Relaxed structures from a DFT study of the gas-phase ligand exchange SiH2F2 + BH3 → SiH3F + BH2F

They can include metastable forms and fragments. Learned potentials proposed many of the starting structures.

The reactants' complex (1 B, 2 F, 5 H and 1 Si atoms, singlet), relaxed in ωB97X-D3(BJ):
9
pbc="F F F"
F 1.705 1.174 0.051
Si 0.794 -0.074 -0.338
H -0.657 0.978 -0.311
H 1.503 -1.28 0.097
F 0.746 -0.102 -1.93
B -0.983 0.044 0.45
H -2.083 0.261 0.836
H -0.139 -0.001 1.348
H -0.886 -1 -0.202
